First-principles data

formula	theory	single-particle level of the hole polaron measured from the VBM [eV]	self-trapped hole (STH) binding energy [eV]
palmierite-type Sr₃V₂O₈	r2SCAN	2.27	0.82